Simulation summary

A sheet of arsenic trioxide (As2O3) (P21/c) (1L nanosheet) was studied in LDA, where its electron affinity equals 2.3 eV.
Within PBEsol, a (11-20) slab of ordered Ga0.8Al0.2P0.4As0.6 (R3m) (7.9 Å thin film) is found to have an electron affinity of 4.2 eV.